Computed values

TaAsTe (Immm), (100) surface, 7.1 Å film
functional: DFT (PBEsol)
specific surface energy: 1.19 J/m2

InGa6P7 (P1), Ge substituting for Ga (site 2 of 3), 1 in 12
functional: r2SCAN meta-GGA
remark: doubtful
substitution energy: 1.99 eV

Mo4SSeTe6 (Cm), neutral Te-on-Mo antisite (site 3 of 4), 24-atom cell, from the pure elements
functional: optB88-vdW
remark: doubtful: it includes the strain energy of another functional's geometry
ΔEf: 3.73 eV

TaAu (P4/mmm)
functional: rMS-RPBEl
computed electronic band gap: 0.00 eV

Sc5SiS4 (I4/m)
functional: HSE06 hybrid DFT
computed electronic band gap: 0.00 eV

TiIrO4, film, in (110) orientation,, approximately 9 Å in thickness, {100}-oriented with respect to the parent tetragonal axes
functional: HSE06 hybrid DFT
E_vac − E_VBM: 7.34 eV

ZrTiN (C2/m), neutral zirconium monovacancy, pure-element reservoirs, 36-atom supercell
functional: r2SCAN+SOC
remark: doubtful: it includes the strain energy of another functional's geometry
ΔEf: 3.69 eV

Hf4Ni3P8 (P-4m2)
functional: rev-vdW-DF2
D(E) averaged from about 0.4 eV below to about 0.4 eV above EF: 0.413 states/eV per atom

Co4Pt (I4/m), (110) surface, 12.0 Å film
functional: DFT (PBEsol)
specific surface energy: 2.91 J/m2

KCaCl3 (Cmcm), neutral Ca vacancy, 30-atom cell, from the pure elements
functional: r2SCAN meta-GGA
remark: doubtful: the cell, or its vacuum, may be too small for this result
ΔEf: 10.04 eV

CuAlSe2 (P4_2/m), cadmium substituting for copper, substituted fraction x = 1/8
functional: HSE06 hybrid DFT
computed widest DOS gap near the Fermi level EF: 1.750 eV
computed occupied-unoccupied gap: 0.947 eV
total spin magnetic moment of the cell: 1 μ_B
maximum spin magnetic moment on a single atom: 0.285 μ_B
experimental value: undoped CuAlSe2 (phase not stated): band gap = 2.65 eV (110 K, direct, A transition, phase-shift-difference spectroscopy)

RbCdIrCl6 (P312)
functional: r2SCAN meta-GGA
E_f: -1.30 eV/atom

TiRu2NiAl2 (P4mm)
functional: vdW-DF-cx
D(E) averaged from about 0.4 eV below to about 0.4 eV above EF: 0.428 states/eV per atom

HgZnC4N4Se4 (P1)
functional: HSE06+SOC
computed widest DOS gap near the Fermi level EF: 3.550 eV
computed occupied-unoccupied gap: 3.550 eV

Hf2N (P-3m1), (11-20) face, 14.4 Å thick layer
functional: optB86b-vdW
D(E) averaged from about 0.2 eV below to about 0.2 eV above EF: 0.725 states/eV per atom

Li2MnSiO4 (Pmn21), neutral O vacancy (site 3 of 3), 32-atom cell
functional: DFT (PBEsol)
total spin magnetic moment of the cell: 20 μ_B
maximum spin magnetic moment on a single atom: 4.094 μ_B

RbAgI2 (I-4m2), (100) face, 6.7 Å thick layer
functional: HSE06 hybrid DFT
remark: doubtful: the cell's symmetry or starting geometry may have kept it from a lower structure
mean nearest-neighbour distance: 2.989 Å
film thickness (nucleus to nucleus): 5.182 Å
min. internuclear distance: 2.678 Å

beta-Ti3Au (Pm-3n), Nb substituting for Au, 1 in 8
functional: r2SCAN meta-GGA
unit-cell parameter a: 5.097 Å
average of the 12 shortest interatomic distances from the doping site: 2.848 Å
per-atom volume change ΔV/V0: 0.756 %

Ba2LuWO6 (Fm-3m)
functional: HSE06 hybrid DFT
remark: doubtful: it includes the strain energy of another functional's geometry
E_f: -2.89 eV/atom

Hf3Co (Cmcm), neutral hafnium monovacancy (14-fold site), Co-rich environment, 24 atoms per supercell
functional: MACE-MPA-0 (machine-learned potential)
ΔEf: 2.38 eV

Sr2CuO3 (Immm), antimony substituting for copper, substituted fraction x = 1/5
functional: r2SCAN meta-GGA
remark: doubtful
substitution energy: 0.29 eV

TiV2Cr (P4/mmm), neutral chromium antisite on the titanium site, supercell size: 32 atoms
functional: r2SCAN meta-GGA
D(E) averaged from about 0.4 eV below to about 0.4 eV above EF: 1.348 states/eV per atom

Hf5Pt3 (P6_3/mcm), neutral hafnium antisite on the platinum site, Pt-rich environment, 32 atoms per supercell
functional: MS-PBEl
remark: doubtful: it includes the strain energy of another functional's geometry
ΔEf: 4.95 eV

LaB8 (P6/mmm)
functional: HSE12
D(E) averaged from about 0.4 eV below to about 0.4 eV above EF: 0.257 states/eV per atom

MnCr2Se4 (P-1), neutral manganese monovacancy, supercell size: 28 atoms
functional: optPBE-vdW
remark: doubtful: the moment doesn't fit the electron count, so bands are partly filled on this k-mesh
total spin magnetic moment of the cell: 3.36 μ_B
maximum spin magnetic moment on a single atom: 3.823 μ_B

SrAu2Al2 (P4/nmm), (100) face, 4.4 Å thick layer
functional: HSE06 hybrid DFT
remark: doubtful
D(E) averaged from about 0.2 eV below to about 0.2 eV above EF: 0.446 states/eV per atom

AlSnO3 (P-31m)
functional: HSE06 hybrid DFT
computed electronic band gap: 3.47 eV

Ti2MnRh2AuGa2 (P-4m2)
functional: r2SCAN meta-GGA
volume: 14.2 Å^3/atom

Mo2Ir3Rh3 (P-6m2), copper substituting for iridium, substituted fraction x = 1/9
functional: DFT (PBEsol)
substitution energy: 1.06 eV

CuMnBiSe3 (P2_1/m), (100) face, 15.1 Å thick layer
functional: r2SCAN meta-GGA
remark: not the ground state
E_vac − E_CBM: 4.17 eV

MgTiIrRh (F-43m), silver substituting for rhodium, substituted fraction x = 1/8
functional: r2SCAN meta-GGA
D(E) averaged from about 0.4 eV below to about 0.4 eV above EF: 0.337 states/eV per atom

Ag2CuAu3I8 (C2)
functional: SevenNet-l3i5 (machine-learned potential)
volume: 40.0 Å^3/atom